Calculated properties

Task: estimate the r2SCAN result for Sr2TiSnO6 (Fm-3m).
Answer: volume 13 Å³/atom